Calculated properties

Crystal; Space group; System; Functional; E_surf [J m⁻²]
CoThCl (cobalt thorium chloride); R-3m; (0001) facet; r²SCAN+rVV10; 0.12
intermetallic Li2PdAl; F-43m; (100) facet; r2SCAN; 1.09
Ba3Bi4O12 (barium bismuth oxide); Im-3m; (211) facet; r²SCAN+rVV10; 0.99
intermetallic Ta2V3Mn; R-3m; (0001) facet, nonmagnetic calculation; PBEsol; 3.55
intermetallic Zr2Ni6Cu; C2/m; (021) facet, nonmagnetic calculation; r2SCAN; 2.32
Al2 N2 O3 Si1 Sr1; P2_12_12_1; (110) facet; r2SCAN; 1.51
MgNi4O8 (magnesium nickel oxide); R-3m; (01-12) facet; r²SCAN+U; 1.10
Hg1 Li2 Se4 Si1; Pmn2_1; (120) facet; r²SCAN+rVV10; 0.33